DFT results

1. V$_{2}$Zn$_{3}$ [I4/mmm]: r2SCAN optical reflectivity R at 450 nm 61 %, optical reflectivity R at 550 nm 56 %, optical reflectivity R at 633 nm 53 %, optical reflectivity R at 650 nm 53 %
2. HfZr3Pt2 [P4mm]: r2SCAN optical reflectivity R at 450 nm 57 %, optical reflectivity R at 550 nm 59 %, optical reflectivity R at 633 nm 63 %, optical reflectivity R at 650 nm 62 %
3. Ti$_{3}$ZnAl [Cmcm]: r2SCAN maximum spin moment within an atomic sphere 0.83 μ_B
4. KFeCl$_{2}$F [P4/mmm]: r2SCAN+U conduction-band density-of-states effective mass 1.1 m_e, 300 K effective density of conduction-band states N$_{C}$ 2.7e+19 cm^-3, separation between the lowest conduction band and the next one of the same spin 0.34 eV, hole mass 6.8 m_e, hole density-of-states effective mass 12 m_e, hole effective density of states (Nv) at 300 K 1e+21 cm^-3
5. Ba2MnTeO6 [Fm-3m]: r2SCAN+U splitting between the top valence band and the next same-spin band 0.85 eV
6. C19H19NS [P21]: r2SCAN+rVV10 average electron effective mass 6.10 m_e
7. CaBePu$_{2}$N$_{4}$ [Cmcm]: HSE06 theoretical E$_{g}$ 0.7 eV
8. Pd$_{5}$AgAs [P4/mmm]: r2SCAN unscreened Drude plasma frequency ħω_p 3.64 eV, lowest of the three principal unscreened plasma energies 3.58 eV, LSPR quality factor −ε′/ε″ (λ = 633 nm) 0.12, solar absorptance of an opaque sample 38 %, light transmittance τ$_{v}$ of a 10 nm layer 25 %, spectral extent of optical hyperbolicity 0.00 eV